formula, symmetry, system, functional, remark, computed energy band gap [eV], observed
CaInVF6, P312, "-2.25% uniaxial strain along [0001], other dimensions held", HSE06, -, 3.4, -
rhombohedral Sb2Te3, R-3m, +2.4% shear strain between [1-100] and [11-20], HSE06+D3(BJ), doubtful: the gap is so narrow that the bands may be crossed or inverted, 0.0, "unstrained Sb2Te3 (tetradymite, R-3m): band gap = 0.3 eV (298 K)"
trigonal CsLiGeF6, "P312, no. 149", at the lattice parameters of RbLiGeF6, B3LYP+SOC, -, 8.6, -
rhombohedral CdMg2S2Se, "R3m, no. 160", P = 4 GPa, HSE06, -, 2.7, -
Ca3MgCu2, P4/mmm, +1% biaxial strain in the (100) plane, HSE06, -, 0.0, -
orthorhombic Be4SO3, "Amm2, no. 38", -, HSE06, -, 4.2, -
trigonal AlGeO3, "P-31m, no. 162", -, evGW0@PBEsol, -, 6.2, -
orthorhombic intermetallic Mg3RhGa2, "Immm, no. 71", -2% uniaxial deformation along [100], mTASK, -, 0.0, -